DFT results

Y2AlSi2 (P4/mbm) by r2SCAN => D_calc 4.28 g/cm^3, energy relative to competing phases 9 meV per atom, cohesive energy (E_coh) 5.00 eV atom⁻¹, N(EF) 0.28 per eV per atom
monoclinic molybdenum dioxide (MoO2) (#4) by r2SCAN => D_calc 6.59 g/cm^3, energy relative to competing phases 16 meV per atom, cohesive energy (E_coh) 5.86 eV atom⁻¹; vs expt.: MoO2 (P21/c): cohesive energy 6.03 eV per atom (heats of formation); MoO2 (rutile-type): density 6.47 g/cm³
trigonal calcium aluminum silicide Ca3Al7Si5 (#157) by r2SCAN => D_calc 2.31 g/cm^3, cohesive energy (E_coh) 3.91 eV atom⁻¹, N(EF) 0.236 per eV per atom
orthorhombic lanthanum sesquisulfide (La2S3) (#62) by r2SCAN+rVV10 => D_calc 4.96 g/cm^3, energy relative to competing phases 6 meV per atom, cohesive energy (E_coh) 6.07 eV atom⁻¹; vs expt.: density 4.9 g/cm³ (α, pycnometry); La2S3 (phase not stated): cohesive energy 6.04 eV per atom (heats of formation)
perovskite cesium calcium hydride (#221) by r2SCAN+rVV10 => D_calc 3.06 g/cm^3, energy relative to competing phases 5 meV per atom, cohesive energy (E_coh) 2.54 eV atom⁻¹
tetragonal Mg2TaIr2 intermetallic (#139) by r2SCAN => D_calc 12.12 g/cm^3, energy relative to competing phases 20 meV per atom, cohesive energy (E_coh) 5.66 eV atom⁻¹, N(EF) 0.42 per eV per atom
CsPt3Ga4 (P4/mmm) by r2SCAN+rVV10 => D_calc 9.33 g/cm^3, cohesive energy (E_coh) 4.37 eV atom⁻¹, N(EF) 0.362 per eV per atom
Sc4As3 (I-43d) by r2SCAN => D_calc 4.91 g/cm^3, energy relative to competing phases 46 meV per atom, cohesive energy (E_coh) 4.89 eV atom⁻¹, N(EF) 0.64 per eV per atom
orthorhombic tantalum gold boride Ta2AuB (#63) by r2SCAN => D_calc 16.49 g/cm^3, cohesive energy (E_coh) 6.82 eV atom⁻¹, N(EF) 0.476 per eV per atom
chalcopyrite InAlAs2 by r2SCAN => D_calc 4.77 g/cm^3, energy relative to competing phases 2 meV per atom, cohesive energy (E_coh) 3.43 eV atom⁻¹
orthorhombic Rb2LuHfO3N (#62) by r2SCAN+rVV10 => D_calc 7.77 g/cm^3, energy relative to competing phases 31 meV per atom, cohesive energy (E_coh) 5.85 eV atom⁻¹
Y2ScPt7P3 (I-4m2) by r2SCAN => D_calc 12.60 g/cm^3, energy relative to competing phases -41 meV per atom, cohesive energy (E_coh) 6.01 eV atom⁻¹, N(EF) 0.35 per eV per atom
orthorhombic lithium molybdenum oxide LiMoO2 (#59) by r2SCAN+U => D_calc 5.47 g/cm^3
Fe6GaTe2 (Cmcm) by r2SCAN => D_calc 7.04 g/cm^3, energy relative to competing phases 165 meV per atom, cohesive energy (E_coh) 3.89 eV atom⁻¹, N(EF) 0.56 per eV per atom
BiCu24As7SeS31 (Cm) by r2SCANh => D_calc 4.69 g/cm^3
cubic magnesium zirconium nitride MgZr3N4 (#221) by r2SCAN => D_calc 6.29 g/cm^3, energy relative to competing phases -19 meV per atom, cohesive energy (E_coh) 6.55 eV atom⁻¹, N(EF) 0.16 per eV per atom
monoclinic TlLu7Ge4O20 (#7) by r2SCAN => D_calc 7.79 g/cm^3, energy relative to competing phases 30 meV per atom, cohesive energy (E_coh) 6.16 eV atom⁻¹
orthorhombic cesium sodium cadmium telluride CsNaCdTe2 (#66) by r2SCAN+rVV10 => D_calc 4.74 g/cm^3, cohesive energy (E_coh) 2.66 eV atom⁻¹
cubic Zn3Si7P6 (#217) by r2SCAN => D_calc 2.93 g/cm^3, energy relative to competing phases 561 meV per atom, cohesive energy (E_coh) 3.33 eV atom⁻¹, N(EF) 0.48 per eV per atom
C49 hafnium digermanide by r2SCAN => D_calc 10.07 g/cm^3, energy relative to competing phases -20 meV per atom, cohesive energy (E_coh) 5.19 eV atom⁻¹, N(EF) 0.26 per eV per atom
monoclinic ZnNi2O3(O2) (#12) by r2SCAN => D_calc 5.14 g/cm^3, energy relative to competing phases 140 meV per atom, cohesive energy (E_coh) 4.10 eV atom⁻¹, N(EF) 0.12 per eV per atom
hexagonal tungsten aluminum carbide W6Al2C5 (#194) by r2SCAN => D_calc 13.23 g/cm^3, energy relative to competing phases 58 meV per atom, cohesive energy (E_coh) 7.28 eV atom⁻¹, N(EF) 0.19 per eV per atom
cubic tungsten carbide (WC) (#225) by r2SCAN => D_calc 15.64 g/cm^3, cohesive energy (E_coh) 7.48 eV atom⁻¹, N(EF) 0.498 per eV per atom; vs expt.: WC (P-6m2): density 15.7 g/cm³ (pore-free), cohesive energy 376 kcal/mol, or 8.15 eV per atom
Be3WN4 (Pnma) by r2SCAN => D_calc 6.03 g/cm^3, energy relative to competing phases 10 meV per atom, cohesive energy (E_coh) 5.78 eV atom⁻¹